First-principles data

* Sb2Te3, recoiling Te atom, tetradymite structure, recoil atom with 3 Sb bonds, 140-atom supercell at 0 K, r2SCAN+rVV10 equilibrium lattice, kicked along [-0.48 1 -0.52 -0.01], 46° off the nearest bond, line of flight 0.2 Å from the Te atom 4.3 Å ahead: r2SCAN molecular dynamics (remark: not checked against measurements; from the kinematics of one head-on collision with a free atom) minimum H ion energy to give the threshold recoil (for any lasting damage) 440 eV, minimum He ion energy to give the threshold recoil (for any lasting damage) 116 eV, minimum B ion energy to give the threshold recoil (for any lasting damage) 47.6 eV, minimum F ion energy to give the threshold recoil (for any lasting damage) 30.4 eV, minimum Ar ion energy to give the threshold recoil (for any lasting damage) 18.9 eV, minimum As ion energy to give the threshold recoil (for any lasting damage) 14.7 eV